Simulation summary

Calculations on an isolated Re adatom on Pd(111) with PBEsol (remark: functionals disagree on its spin) yield a d(ad–Pd), shortest, most stable site of 2.30 Å, a height above the topmost atom of the clean surface at the most stable adsorption site of 1.46 Å, a Bader charge at the preferred adsorption site of 0.54 e and a magnitude of the Hirshfeld atomic spin population N↑ − N↓ of the adatom at the minimum-energy site of 1.18 μB.